crystal, case, method, remark, result
amorphous SrTiO3, "reaction Ti-O + NH3 → Ti-NH2 + H-O of one molecule with one Ti-O bond, at one 1.92 Å bond picked as typical, with the attacked Ti bonded to 5 O, and the leaving O to 3 Ti and 2 Sr at angles of 84°, 92°, 102° and 114° to the bond, in the product", r²SCAN+rVV10, a learned potential made the glass; other bonds change too; the attacked bond doesn't fully break, Ti–O distance for the scissile bond (attacked to departing atom) 2.04 Å; distance between the attacked Ti and the N of the molecule 2.11 Å; interatomic distance between the reacting molecule's N and the migrating H 2.96 Å; leaving O–transferred H separation 1.05 Å
the reaction CHCCHCHCHC* → CHCHCHC* + CHC* on Ni/Si-terminated NiSi(010) (axes b < a < c), -, r²SCAN+rVV10//rev-vdW-DF2, the same calculation in rev-vdW-DF2 missed its lab check; the surface itself rearranges; a much lower path may exist, "forward barrier Ea,fwd, referenced to the adsorbed reactant 2.20 eV"
gas-phase reaction of Ru(PF₃)₄ with HCl giving the oxidative-addition product RuHCl(PF₃)₄, -, PBE0-D3(BJ)//ωB97X-D3(BJ), the same calculation in ωB97M-V missed its lab check on transition metals' reaction enthalpies, enthalpy change of the reaction at 298 K -172.7 kJ mol⁻¹
amorphous In-Ga-O with In:Ga = 1:5, "O atom (bonded to 1 In and 2 Ga; 3.26 Å from the defect) at interstitial H (charge -1; as a hydroxyl; nearest metals Ga at 2.6 Å, In at 2.7 Å, Ga at 2.8 Å, Ga at 2.9 Å and Ga at 3.2 Å)", LAK on r²SCAN geometries, "such values missed their lab check; a learned potential made the glass; metals trap two of the electrons, and in HSE06 such forms are almost never as stable as charge +1; includes a lasting rearrangement of the glass", NQCC C_Q for ¹⁷O 3.39 MHz
pristine tungsten (110) substrate, "C atom (in C5H5; bonded to H and 2 C, and to W of the surface; C-C 1.47 to 1.48 Å, C-surface W 2.36 Å; one of 2 alike) of the adsorbed product of the step CoCp2 → Co(C5H5)* + C5H5*, surface coverage 0.88 nm⁻²", PBEsol ΔSCF on r²SCAN+rVV10 geometries, not checked against measurements; the product may have lower forms, C 1s BE shift from C with 4 bonded H neighbors in CH₄ vapor (WF of the adsorbate-free surface added) -1.57 eV
SiHOC(CH₃)(CHC(CH₃)(O))* → SiOC(CH₃)(CHC(CH₃)(O))* + H* on Rh(100), -, harmonic transition-state theory on rev-vdW-DF2, "this method missed its lab check on barriers; the path may rise further; only an estimate, as no saddle converged", log10(kf/s⁻¹) at 200 °C 7.3; log10(kf/s⁻¹) at 300 °C 8.4; log10(kf/s⁻¹) at 400 °C 9.2; base-10 logarithm of the per-site reverse rate constant in s⁻¹ at 300 °C and unit coverages 4.6
I-doped wurtzite CdS (P6₃mc) with I on 1.39% of the S sites (2.8×10²⁰ cm⁻³), "periodic dopant array, charge state q = 0, cell fixed to the undoped r2SCAN+rVV10 lattice, no SOC", LAK on r²SCAN geometries, not checked against measurements, "EF relative to the CB edge (undoped host, rigid bands, equal number of added electrons) 0.625 eV; rigid-band DOS at EF of the host at the same n-type carrier concentration 8.5e+20 per eV per cm³"
Li at the Σ3 (111)[1-10] symmetric tilt grain boundary in fcc Cu, "most stable site, one solute atom per 0.66 nm²", DFT (r2SCAN), -, shortest Li–Cu interatomic distance involving the solute 2.54 Å; Li solute charge from Bader analysis 0.84 e; Voronoi volume of the Li solute 11.6 Å³